| compound | functional | C-N bond length of the adsorbed species [Å] |
|---|---|---|
| Al(N(CH3)2)(C2H5) adsorbed on Al-terminated D023-ZrAl3(110) | rev-vdW-DF2 | 1.48 |